DFT results

An ultrathin sheet of Sb₂SeTe₂ (+1.2% equibiaxial in-plane strain) was studied in HSE06@PBE, where its theoretical energy band gap equals 1.09 eV.
Within r²SCAN, tetragonal MnPtSn (space group P4₂/mmc, No. 131) is found to have a magnetic moment of 1.48 Bohr magnetons per atom. In experiments on MnPtSn (C1b, F-43m), the saturation moment per atom is 1.17 μB.
Within r²SCAN, monoclinic Ga₄AsPSb₂ (space group Pm, No. 6) (remark: doubtful: the gap is so narrow that the bands may be inverted) is found to have an electron effective mass m* of 0.03 m_0.
Within DFT-LDA, tetragonal IrRhAl₂ (space group P4/mmm, No. 123) (-1% equibiaxial strain in (001)) is found to have an atomic volume of 12.9 Å3/atom.